compound  functional  remark  n-type barrier height [eV]  p-type barrier height [eV]
LaRh2 in contact with 3C-SiC(110)  r2SCAN with HSE06 band edges  this method failed its lab check  0.68  1.55